Calculated properties

- clean InN(0001)-(2×2) surface with In adatoms, neutral Zn atom on In's site, surface supercell of 1.30 nm²: r2SCAN+rVV10 (remark: includes a rearrangement of the surface; the polar slab has an unscreened field; the reference's carrier lies at the surface, so it depends on that one's depth) mean length of the Zn atom's bonds to the host (in the top atomic layer (a site that bears an adatom)) 1.98 Å